Simulation summary

HSE06 hybrid DFT predicts that C on Hf's site in HfZrO4 [P21] (an ordered alloy) (remark: a further charge may be stable) has a lowest thermodynamically stable charge state of -4 e.

HSE06 hybrid DFT predicts that Ce incorporated on the B sublattice in h-BN (remark: a charge may not be stable; not checked against measurements) has a lowest thermodynamically stable charge state of -2 e.

DD-RSH-CAM gives N incorporated on the O sublattice in polar orthorhombic ZrO2 (substitutional site 4a, first coordination shell 3 × Zr and 1 × O, average site-to-neighbour distance 2.23 Å) (remark: a further charge may be stable; this method missed its lab check) a lowest thermodynamically stable charge state of -1 e.

DD-RSH-CAM gives Ru on W's site in WO3 [P21/c] (remark: a charge may not be stable; a lower state may be missing) a lowest thermodynamically stable charge state of -4 e.

DD-RSH-CAM gives Ti incorporated on the Ge sublattice in rutile GeO2 [P4_2/mnm, No. 136] (remark: this method missed its lab check) a lowest thermodynamically stable charge state of -1 e.

r²SCAN with HSE06 band edges gives interstitial Ar in ZrSiO4 [I41/amd] (remark: the carriers may be the host's own; a lower state may be missing; a further charge may be stable) a lowest thermodynamically stable charge state of 0.00 e.

r²SCAN with HSE06 band edges gives Ta incorporated on the Al sublattice in monoclinic Al7BN8 [Cm, No. 8] (alloy with ordered site occupancy, 4b crystallographic site with 4 adjacent nitrogen atoms, 1.90 Å away on average) (remark: a charge may not be stable; the carriers may be the host's own; a further charge may be stable) a lowest thermodynamically stable charge state of -3 e.

HSE06 hybrid DFT gives interstitial Cr in cubic Sc2O3 [Ia-3] (remark: a lower state may be missing; a further charge may be stable; this method missed its lab check) a lowest thermodynamically stable charge state of 0.00 e.

HSE06 hybrid DFT predicts that a Pd interstitial defect in α-Al2O3 [R-3c, No. 167] (remark: a further charge may be stable; a lower state may be missing; this method missed its lab check) has a lowest thermodynamically stable charge state of -2 e.

DD-RSH-CAM predicts that Cd incorporated on the Si sublattice in tetragonal ordered Ge0.25Si0.75 [P-4m2, No. 115] (ordered alloy, host site 2g (neighbors: 2 × Si, 2 × Ge, ⟨d⟩ = 2.38 Å)) (remark: a charge may not be stable; a further charge may be stable; this method missed its lab check) has a lowest thermodynamically stable charge state of -2 e.

r²SCAN with HSE06 band edges predicts that Mo incorporated on the Al sublattice in alpha-AlF3 has a lowest thermodynamically stable charge state of -1 e.

DD-RSH-CAM predicts that Gd incorporated on the Mo sublattice in 2H-MoS2 (remark: a charge may not be stable; this method missed its lab check) has a lowest thermodynamically stable charge state of -3 e.